formula & system & method & remark & Ni 2p3/2 core-level shift with respect to the substrate line [eV] \\
\hline
bare NiSi(010), in the setting Pnma, whose b is the shortest axis & surface Ni atom (bonded to 4 Si, and to I of the adsorbate; 0.1 Å above the adsorbate-free surface's top heavy atom) beside reacted SiH2I2 (split into SiH2 (on Ni and Si), I (on Ni) and I (on Si)), coverage 0.89 per nm² & RPBE ΔSCF on r2SCAN+rVV10 geometries & its lab check passed, but had no case like this; the thin slab distorts; the surface is metastable, as it has a lower form; other products may be lower & -0.80 \\